[hybrid DFT (HSE06)] SrIr2P2 in P32, Ru substituting for Ir (site 1 of 2), 1 in 18 (remark: doubtful: it includes the strain energy of another functional's geometry): substitution energy = 0.3 eV